BiFeO24P6Ti2Zn2 in R3 (gap: own, wavelength: 589, thickness: 500) was studied in r²SCAN+U with independent particles and r²SCAN+U's gap, where its linear absorption coefficient at a wavelength of 589 nm equals 0.00 per μm, its photovoltaic efficiency limit for an absorber thickness of 500 nm equals 11.2 % and its high-frequency dielectric constant ε∞ in the independent-particle approximation equals 3.75.